Calculated properties

1. beta-Si₃N₄, Y_Si, charge -2, spin 1/2, about Cs symmetry, nucleus: N with 2 Si at 1.62 to 1.65 Å and 1 Y at 2.11 Å, 2.11 Å from the atom with the most spin, mean of 2 alike: HSE06 (remark: this charge is never the stable one) ¹⁴N principal hyperfine coupling constant (smallest in magnitude) 8.77 MHz, ¹⁴N principal hyperfine coupling constant (middle by magnitude) 9.03 MHz, A(¹⁴N) principal value (largest in magnitude) 12.2 MHz, core-polarization correction to the ¹⁴N Fermi-contact hyperfine coupling -0.31 MHz